{"formula": "ScInSn", "sg": "No. 63", "xc": "r2SCAN", "mean Bader basin volume (Sc) [Å³]": 13.0, "mean Bader basin volume (In) [Å³]": 25.6, "mean Bader basin volume (Sn) [Å³]": 30.9}
{"formula": "Rb2PbTe2", "sg": "No. 14", "xc": "r2SCAN+rVV10", "mean Bader basin volume (Rb) [Å³]": 32.2, "mean Bader basin volume (Pb) [Å³]": 34.1, "mean Bader basin volume (Te) [Å³]": 60.2}